First-principles data

## (Na, Y) co-doped layered hexagonal ZnO with 8.33% Na and 8.33% Y on the cation sites, layers held flat, stress-free, one quasi-random Zn40Na4Y4O48 cell
r²SCAN+rVV10 results
V/N<sub>cation</sub>: 23.67 Å^3
c/a: 1.299

## polar orthorhombic (Pca21) HfO2 with N on 1.56% of the anion sites and F on 1.56% of the anion sites, stress-free, Hf32O62NF cell, uniform polarization reversal with the polar and spacer layers swapping roles
r²SCAN+rVV10 results
remark: another path to the same state is lower
saddle-point volume per cation site: 35.19 Å^3
calculated energy gap (at the transition state): 4.86 eV

## AlN (wurtzite), Mg content 37.5% and Mo content 12.5% of cation sites, stress-free, one quasi-random Al24Mg18Mo6N48 cell, lowest unconstrained path found for polarization reversal in 48 formula units
r²SCAN+rVV10 results
remark: an electronic state is unsure; the saddle is unconfirmed
saddle-point volume per cation site: 22.42 Å^3
c/a ratio at the saddle point: 1.406

## polar orthorhombic (Pca21) HfO2 with Al on 6.25% of the cation sites and Ta on 6.25% of the cation sites, clamped to the polar phase's (001) plane at 0% biaxial strain, in its own lowest orientation, one quasi-random Hf28Al2Ta2O64 cell
r²SCAN+rVV10 results
V/N<sub>cation</sub>: 32.71 Å^3
mean in-plane stress (tensile positive): 0.0 GPa

## GaN (wurtzite), Mg content 16.7% and Hf content 16.7% of cation sites, (0001) film at 0% biaxial strain, one quasi-random Ga32Mg8Hf8N48 cell, uniform polarization reversal through the layered hexagonal structure
r²SCAN+rVV10 results
saddle-point volume per cation site: 22.68 Å^3
c/a ratio at the saddle point: 1.487
calculated energy gap (at the transition state): 1.98 eV

## wurtzite-type GaN with gadolinium substituted on 33.3% of the cation sites, (0001) film at -3% biaxial strain, one quasi-random Ga32Gd16N48 cell, lowest unconstrained path found for polarization reversal in 48 formula units
r²SCAN+rVV10 results
remark: 4f levels left out
saddle-point volume per cation site: 27.05 Å^3
c/a ratio at the saddle point: 1.735
calculated energy gap (at the transition state): 2.09 eV

## HfO<sub>2</sub> (polar orthorhombic Pca2₁) doped with Be on 3.12% of the cation sublattice and charge-balanced by vacancies on 1.56% of O sites, (111) film at -2% biaxial strain, one quasi-random Hf31BeO63 cell, uniform polarization reversal with oxygen crossing the cation planes, through Pbcm
r²SCAN+rVV10 results
saddle-point volume per cation site: 31.76 Å^3
calculated energy gap (at the transition state): 3.72 eV

## polar orthorhombic HfO<sub>2</sub> (space group Pca2_1) with 6.25% of the cations replaced by Y and 6.25% by Nb, (001) film at 0% biaxial strain, one quasi-random Hf28Y2Nb2O64 cell, uniform polarization reversal with the polar and spacer layers swapping roles
r²SCAN+rVV10 results
saddle-point volume per cation site: 33.37 Å^3
calculated energy gap (at the transition state): 3.73 eV

## polar orthorhombic ZrO<sub>2</sub> (space group Pca2_1) with 6.25% of the cations replaced by Ge and 6.25% by Ce, stress-free, one quasi-random Zr28Ge2Ce2O64 cell
r²SCAN+rVV10 results
V/N<sub>cation</sub>: 34.33 Å^3
mean polar displacement of the anions from their fluorite sites: 0.217 angstrom

## polar orthorhombic Hf<sub>0.5</sub>Zr<sub>0.5</sub>O<sub>2</sub> (space group Pca2_1) with 6.25% of the cations replaced by Y and 6.25% by Ta, (001) film at +2% biaxial strain, one quasi-random Hf14Zr14Y2Ta2O64 cell, uniform polarization reversal with oxygen crossing the cation planes, through Pbcm
r²SCAN+rVV10 results
saddle-point volume per cation site: 33.45 Å^3
calculated energy gap (at the transition state): 3.88 eV

## Sn-substituted wurtzite ZnO (cation-site fraction 4.17%) with compensating cation vacancies (cation-site fraction 4.17%), stress-free, one quasi-random Zn44Sn2O48 cell, lowest unconstrained path found for polarization reversal in 48 formula units
r²SCAN+rVV10 results
saddle-point volume per cation site: 24.02 Å^3
c/a ratio at the saddle point: 1.577
calculated energy gap (at the transition state): 0.96 eV

## Y-doped wurtzite AlN (16.7% of cations replaced), dopants in full columns along [0001], stress-free, Al40Y8N48 cell, uniform polarization reversal through the layered hexagonal structure
r²SCAN+rVV10 results
saddle-point volume per cation site: 21.97 Å^3
c/a ratio at the saddle point: 1.317
calculated energy gap (at the transition state): 2.01 eV

## ZrO<sub>2</sub> (polar orthorhombic Pca2₁) doped with Ga on 6.25% of the cation sublattice and charge-balanced by vacancies on 1.56% of O sites, (111) film at +1% biaxial strain, one quasi-random Zr30Ga2O63 cell, lowest unconstrained path found for polarization reversal in 32 formula units
r²SCAN+rVV10 results
saddle-point volume per cation site: 34.18 Å^3
calculated energy gap (at the transition state): 3.92 eV

## Hf<sub>0.5</sub>Zr<sub>0.5</sub>O<sub>2</sub> (polar orthorhombic Pca2₁) doped with Ba on 3.12% of the cation sublattice and charge-balanced by vacancies on 1.56% of O sites, clamped to the polar phase's (111) plane at -1% biaxial strain, in its own lowest orientation, one quasi-random Zr16Hf15BaO63 cell
r²SCAN+rVV10 results
V/N<sub>cation</sub>: 33.40 Å^3
mean in-plane stress (tensile positive): -4.0 GPa

## In-substituted wurtzite ZnO (cation-site fraction 8.33%) with compensating cation vacancies (cation-site fraction 4.17%), stress-free, one quasi-random Zn42In4O48 cell, uniform polarization reversal through the layered hexagonal structure
r²SCAN+rVV10 results
saddle-point volume per cation site: 22.91 Å^3
c/a ratio at the saddle point: 1.304
calculated energy gap (at the transition state): 1.28 eV

## Zn<sub>0.67</sub>Mg<sub>0.33</sub>O in the NaCl (B1) structure containing 16.7% calcium on the metal sites, stress-free, one quasi-random Zn24Mg16Ca8O48 cell
r²SCAN+rVV10 results
V/N<sub>cation</sub>: 20.35 Å^3

## polar orthorhombic (Pca21) HfO2 with La on 6.25% of the cation sites and Ta on 6.25% of the cation sites, clamped to the polar phase's (001) plane at +2% biaxial strain, in its own lowest orientation, one quasi-random Hf28La2Ta2O64 cell
r²SCAN+rVV10 results
V/N<sub>cation</sub>: 34.55 Å^3
mean in-plane stress (tensile positive): 6.0 GPa

## HfO<sub>2</sub> (polar orthorhombic Pca2₁) doped with Lu on 6.25% of the cation sublattice and charge-balanced by vacancies on 1.56% of O sites, (001) film at -2% biaxial strain, one quasi-random Hf30Lu2O63 cell, uniform polarization reversal with oxygen crossing the cation planes, through Pbcm
r²SCAN+rVV10 results
saddle-point volume per cation site: 32.24 Å^3
calculated energy gap (at the transition state): 3.46 eV

## antipolar o-ZrO<sub>2</sub> (Pbca) with 18.8% Pr cation substitution compensated by 4.69% vacancies on the O sublattice, stress-free, one quasi-random Zr26Pr6O61 cell
r²SCAN+rVV10 results
V/N<sub>cation</sub>: 35.35 Å^3

## wurtzite ZnO with Cd on 8.33% of the cation sites, (0001) film at -3% biaxial strain, one quasi-random Zn44Cd4O48 cell, uniform polarization reversal through the layered hexagonal structure
r²SCAN+rVV10 results
saddle-point volume per cation site: 23.76 Å^3
c/a ratio at the saddle point: 1.741
calculated energy gap (at the transition state): 1.00 eV

## Al<sub>0.75</sub>Sc<sub>0.25</sub>N in the NaCl (B1) structure containing 8.33% calcium and 8.33% zirconium on the metal sites, stress-free, one quasi-random Al28Sc12Zr4Ca4N48 cell
r²SCAN+rVV10 results
V/N<sub>cation</sub>: 19.95 Å^3

## polar orthorhombic ZrO<sub>2</sub> (space group Pca2_1) with 6.25% of the cations replaced by Sc and 3.12% by Mo, stress-free, one quasi-random Zr29Sc2MoO64 cell, uniform polarization reversal through the tetragonal structure
r²SCAN+rVV10 results
saddle-point volume per cation site: 33.92 Å^3
calculated energy gap (at the transition state): 2.55 eV

## Ga-doped, O-deficient tetragonal Hf<sub>0.25</sub>Zr<sub>0.75</sub>O<sub>2</sub> (P42/nmc) with Ga on 6.25% of cation sites and compensating vacancies on 1.56% of O sites, stress-free, one quasi-random Zr23Hf7Ga2O63 cell
r²SCAN+rVV10 results
V/N<sub>cation</sub>: 33.22 Å^3

## rock salt GaN with Ca on 25% of the cation sites and Sn on 25% of the cation sites, stress-free, one quasi-random Ga24Ca12Sn12N48 cell
r²SCAN+rVV10 results
V/N<sub>cation</sub>: 23.33 Å^3

## Al<sub>0.67</sub>Sc<sub>0.33</sub>N in the NaCl (B1) structure containing 4.17% magnesium and 4.17% titanium on the metal sites, stress-free, one quasi-random Al28Sc16Ti2Mg2N48 cell
r²SCAN+rVV10 results
V/N<sub>cation</sub>: 18.94 Å^3

## Pbca-Hf<sub>0.5</sub>Zr<sub>0.5</sub>O<sub>2</sub> (antipolar orthorhombic polymorph), clamped to the polar phase's (101) plane at +3% biaxial strain, in its own lowest orientation, one quasi-random Hf16Zr16O64 cell
r²SCAN+rVV10 results
V/N<sub>cation</sub>: 34.06 Å^3
mean in-plane stress (tensile positive): 6.9 GPa

## ZB AlN containing 25% beryllium and 25% titanium (cation basis), stress-free, one quasi-random Al24Be12Ti12N48 cell
r²SCAN+rVV10 results
V/N<sub>cation</sub>: 20.42 Å^3

## wurtzite-type AlN with iron substituted on 8.33% of the cation sites, stress-free, one quasi-random Al44Fe4N48 cell, lowest unconstrained path found for polarization reversal in 48 formula units
r²SCAN+rVV10 results
saddle-point volume per cation site: 21.39 Å^3
c/a ratio at the saddle point: 1.619
calculated energy gap (at the transition state): 1.55 eV

## Hf<sub>0.5</sub>Zr<sub>0.5</sub>O<sub>2</sub> (polar orthorhombic Pca2₁) doped with Y on 12.5% of the cation sublattice and charge-balanced by vacancies on 3.12% of O sites, clamped to the polar phase's (111) plane at 0% biaxial strain, in its own lowest orientation, one quasi-random Hf14Zr14Y4O62 cell
r²SCAN+rVV10 results
V/N<sub>cation</sub>: 34.26 Å^3
mean in-plane stress (tensile positive): 0.5 GPa

## polar orthorhombic HfO<sub>2</sub> (space group Pca2_1) with 6.25% of the cations replaced by Al and 3.12% by W, stress-free, one quasi-random Hf29Al2WO64 cell
r²SCAN+rVV10 results
V/N<sub>cation</sub>: 32.78 Å^3
mean polar displacement of the anions from their fluorite sites: 0.255 angstrom

## GaN (wurtzite), Zn content 25% and Ge content 25% of cation sites, stress-free, one quasi-random Ga24Zn12Ge12N48 cell
r²SCAN+rVV10 results
V/N<sub>cation</sub>: 22.73 Å^3
c/a: 1.629
average internal cell parameter u, in units of c: 0.3757

## wurtzite AlN with Mg on 8.33% of the cation sites and Hf on 8.33% of the cation sites, (0001) film at +2% biaxial strain, one quasi-random Al40Mg4Hf4N48 cell, uniform polarization reversal through the layered hexagonal structure
r²SCAN+rVV10 results
saddle-point volume per cation site: 19.79 Å^3
c/a ratio at the saddle point: 1.351
calculated energy gap (at the transition state): 2.37 eV